| Crystal | Symmetry | Case | Method | Remark | Result |
|---|---|---|---|---|---|
| bare β-Ga2O3(010) | - | Cl atom (bonded to 2 Ga of the surface) of the adsorbed product of the step HfCl4 → HfCl3* + Cl*, coverage 0.73 per nm² | r2SCAN on r2SCAN+rVV10 geometries | the surface is metastable, as it has a lower form; the product may have lower forms | ground-state Bader charge of Cl -0.55 e; q$_{Bader}$(Cl) with the core hole (hole charge included) 0.09 e; increase in the adsorbate's Bader electron population with the core hole (an overestimate of the charge transfer) 0.31 |
| Mo$_3$Si | Pm$\bar{3}$n, cubic | off-center O on Si's site | r2SCAN + defect scattering theory | not checked against measurements | residual resistivity per atomic percent in the dilute limit 16.7 μΩ cm per at.% |
| amorphous InGaZnO4 of low density (4.75 g/cm³) | - | O atom (bonded to 2 Ga and 1 Zn; 3.02 Å from the defect) at an O vacancy holding two H (charge +2; as one H on metal and a hydroxyl; the missing O was bonded to 1 In and 3 Zn; nearest metals Zn at 1.9 Å, In at 1.9 Å, Zn at 2.0 Å, Zn at 3.1 Å and Zn at 3.2 Å) | r²SCAN | such values missed their lab check; a learned potential made the glass | ¹⁷O quadrupolar coupling constant C_Q 5.29 MHz; EFG asymmetry parameter η 0.24 |
| α-quartz SiO2 | P3221 | Al on Si's site next to As on Si's site, charge 0 | r²SCAN | such values missed their lab check | initial-state O 1s core-level binding energy shift relative to the pristine crystal for an atom 2.9 Å from the defect center 1.50 eV; initial-state O 1s core-level binding energy shift relative to the pristine crystal for an atom 3.2 Å from the defect center 0.28 eV; initial-state Si 2p core-level binding energy shift relative to the pristine crystal for an atom 3.4 Å from the defect center -0.58 eV; initial-state Si 2p core-level binding energy shift relative to the pristine crystal for an atom 3.5 Å from the defect center 0.52 eV; initial-state Si 2p core-level binding energy shift relative to the pristine crystal for an atom 3.8 Å from the defect center -0.62 eV; initial-state Si 2p core-level binding energy shift relative to the pristine crystal for an atom 3.9 Å from the defect center 0.55 eV |
| C substituting for O in a TiN(001)/monoclinic HfO$_2$(010)/TiN(001) stack carrying 7.5 extra O atoms per nm² | - | interface 1, 1.0 Å from the electrode's outermost plane, site bonded to 1 Hf and 1 Ti, 9.4×10¹³ /cm² | r²SCAN | one site in one model; the defect moves or rebonds away from this site; only its sign was checked against measurements | electron injection barrier shift (positive = EWF increase) -0.14 eV |
| porous OSG (SiCOH) with CH3/Si = 2/3 (Si$_{27}$C$_{18}$O$_{45}$H$_{54}$ cell) | - | one Kr atom, min.-energy site, 1 cell, d(center–nearest atom) = 2.71 Å in pristine glass, min. contact d(Kr···H) = 3.07 Å | PBE0-D3(BJ) on r2SCAN+rVV10 geometries | not checked against measurements; the glass is a bond-switching model | solution energy E$_{sol}$ (gas-phase reference, negative = bound) -0.23 eV |
| monolayer H-WTe2 on a polar monolayer of α-In2Se3 | - | 2×2 on √3×√3 cells, rotated by 30°, the polar layer strained to fit, the polar layer's dipole towards H-WTe2, which lies on its fourfold side | r2SCAN+rVV10 | not checked against measurements | valence band maximum relative to the vacuum above (at K in the supercell's folded zone) -4.884 eV; layer 1 contribution to the VBM (layers counted from the bottom) 0.00 %; layer 2 contribution to the VBM (layers counted from the bottom) 100 %; E$_{CBM}$ − E$_{vac}$ (top-side vacuum, Γ of the supercell BZ) -4.146 eV; layer-projected weight of the conduction band minimum (CBM) on layer 1 from the bottom 90 %; layer-projected weight of the conduction band minimum (CBM) on layer 2 from the bottom 10 % |
| (0001)-oriented β-Si$_3$N$_4$ with 6.0 NH$_2$ and 6.0 NH surface species per nm² | - | band of the rock of NH2 bonded to Si (3 modes per cell) at the reacting site before the step N-H* + HfCp(NMe2)3 → N-Hf(C5H5)(NMe2)2* + HNMe2, 1.5 nm² supercell | r2SCAN+rVV10 | not checked against measurements | per-cell infrared absorption intensity for light polarized normal to the surface 5.1 km/mol |